crystal	space group	system	method	remark	result
cubic Ru-Al compound RuAl	Pm3̄m, no. 221	self-supporting film (orientation (110), thickness 1.05 nm), thickness: 5 atomic layers, top-side adsorbate: ordered H at 7.9 atoms/nm², temperature: 300 K, transport direction: [11̄0]	RPBE on rescaled r²SCAN geometries	not checked against measurements; functionals differ widely on its moments	ballistic conductance per unit width for a Fermi level shift of -0.2 eV 13.3 G₀/nm; ballistic conductance per unit width for a Fermi level shift of -0.1 eV 11.5 G₀/nm; ballistic conductance per unit width for a Fermi level shift of +0.1 eV 8.68 G₀/nm; ballistic conductance per unit width for a Fermi level shift of +0.2 eV 7.44 G₀/nm
gas-phase reaction ZrMe4 + H2S → ZrMe3(SH) + CH4	-	-	ωB97M-V//PBE0-D3(BJ)	not checked against measurements; the barrier from the reactants' complex may be much higher	apparent enthalpy barrier of the single step at 298 K, relative to infinitely separated reactants 24.4 kJ/mol; one-step Gibbs free energy barrier at 298 K and 1 bar relative to the separated reactants 66 kJ/mol; one-step Gibbs free energy barrier at 500 K and 1 bar relative to the separated reactants 94 kJ/mol; one-step Gibbs free energy barrier at 700 K and 1 bar relative to the separated reactants 121 kJ/mol
SiH₃SiH₂* → SiH₃* + SiH₂* on Si-terminated NbSi₂(101̄2)	-	-	rev-vdW-DF2	the surface itself rearranges; the barrier may be far too high, as the path may not begin at the reactant's lowest pose	Si···Si distance in the TS, breaking bond 3.87 Å; magnitude of the TS imaginary frequency with the slab atoms held fixed 102 cm⁻¹; net Bader charge of the adsorbate at the transition state -0.62 e; E_ZPE(TS) − E_ZPE(IS) 0.00 eV
an interstitial N2 molecule in amorphous In-Ga oxide (In:Ga = 2:1)	-	mean over sites beside voids, Fermi level at the conduction band minimum, against N2 gas	DD-PBE0	a learned potential made the glass; not checked against measurements; without dispersion	defect formation energy, q = 0 1.83 eV
transition state in the aqueous cleavage of the Si-Cl bond of Si(OH)3-Cl by HF	-	3 further explicit waters, etchant at 1 mol/L, direct path with no adduct; at this point: Si-F forms, Si-Cl breaks and 2 H transfers	B3LYP-D4/C-PCM	-	length of the Si–Cl bond to the leaving group 2.151 Å; magnitude of the imaginary vibrational frequency 270 cm⁻¹; forming Si–F bond distance 2.237 Å; forming bond–leaving group bond angle 176 °
gas-phase reaction Ti(OMe)4 + SiH4 → TiH(OMe)3 + SiH3(OMe)	-	-	CCSD(T)//PBE0-D3(BJ)	not checked against measurements; the saddle lies below the separated products; a lower saddle may have been missed	apparent enthalpy barrier of the single step at 298 K, relative to infinitely separated reactants 42.7 kJ/mol
single gas-phase pair of neutral Si and Y atoms	-	lowest-lying state found, unrestricted orbitals	scalar-relativistic r²SCAN	-	expectation value of S² at a separation of 0.2 Å 0.76; expectation value of S² at a separation of 0.25 Å 0.75; expectation value of S² at a separation of 0.3 Å 0.75; expectation value of S² at a separation of 0.35 Å 0.75; expectation value of S² at a separation of 0.4 Å 0.75; expectation value of S² at a separation of 0.45 Å 0.75
amorphous SiO₂ with 4.1 OH/nm²	-	band of the Si-O stretch of OH bonded to Si (mixed with the motion of the slab's own bonds; one mode per cell) at the reacting site before the step O-H* + SiMe3(OEt) → O-SiMe3* + EtOH, cell area 1.5 nm²	r²SCAN+rVV10	one small patch, and a learned potential made the glass	⟨d⟩ of the stretching bonds 1.633 Å; bond-projected interatomic force constant in Cartesian coordinates 25.9 eV/Å²
single gas-phase pair of neutral Ni and Pb atoms	-	lowest-lying state found, unrestricted orbitals	scalar-relativistic LDA	unlike r2SCAN's	2M_S at R = 1.5 Å 0.00
gaseous Si(allyl)H3	-	name: (allyl)silane	ωB97M-V//ωB97X-D3(BJ)	-	E(cation//cation) − E(cation//neutral) -0.57 eV
Ru6 cluster adsorbed on clean MgO(100)	-	without surface reaction	rev-vdW-DF2	the same calculation in r2SCAN+rVV10 missed its lab check; the flat form isn't level	energy of the heaped or upright form less the flat-lying form -2.20 eV
H_i in the Mo(110)/a-SiO₂/Mo(110) stack with 1.8 excess O per nm²	-	in the electrode, 3.8 Å from interface 1, 8.9×10¹³ cm⁻²	HSE06	one site in one model	net Bader charge of the H atom -0.54 e
scandium adatom layer on the Al₃Sc(111) surface exposing both aluminum and scandium	-	surface cell area 1.16 nm²	rev-vdW-DF2	not checked against measurements	mean energy of formation per adsorbate from Sc(s) at 0.9 per nm² 0.43 eV; mean energy of formation per adsorbate from Sc(s) at 8.6 per nm² 0.05 eV; mean energy of formation per adsorbate from Sc(s) at 10.3 per nm² 0.03 eV; mean energy of formation per adsorbate from Sc(s) at 11.2 per nm² 0.08 eV; mean energy of formation per adsorbate from Sc(s) at 13.8 per nm² 0.23 eV
Mo(111) with adsorbed SiI₃	-	-	optB88-vdW//rev-vdW-DF2	the same calculation in rev-vdW-DF2 missed its lab check; some starts fell apart, so it may be short-lived	E_f [HI(g)/SiH₄(g)/H₂(g) reference] -5.64 eV
stack of α-In2Se3-type Ga2Se3 (fourfold side down), α-In2Se3-type Ga2Se3 (fourfold side down) and α-In2Se3-type Ga2Se3 (fourfold side up) (bottom to top) in AbBcA BcCaB CbAaC stacking	-	sites labeled bottom to top, uppercase for anions and lowercase for cations	HSE06 on r²SCAN+rVV10 geometries	not checked against measurements	valence band edge relative to the vacuum level above the top surface (at 0.32 of the distance from Γ to M) -5.246 eV; layer 1 contribution to the VBM (layers counted from the bottom) 0.00 %; layer 2 contribution to the VBM (layers counted from the bottom) 66 %; layer 3 contribution to the VBM (layers counted from the bottom) 34 %; CBM at Γ vs. vacuum (top surface) -4.651 eV; layer 1 character of the conduction-band minimum (bottom layer = 1) 95 %
diamond-cubic Ge	Fd-3m	V migration by the interstitial mechanism, path: the lowest for long-range travel, charge +1	HSE06	a doubtful electronic state	migration barrier 0.65 eV